First-principles data

formula & system & theory & length of the Si–O bond to the leaving group [Å] & new Si–F bond length [Å] & ∠(new ligand–central atom–leaving group) [deg] \\
\hline
second intermediate in the aqueous cleavage of the Si-O bond of Si(CH(CH3)2)(OH)2-OSiH3 (a cluster model of a low-k film or a silane's monolayer) by HF & 3 further explicit waters, etchant at 1 mol/L, associative path; at this point: adduct & B3LYP-D4/C-PCM & 2.011 & 1.701 & 172 \\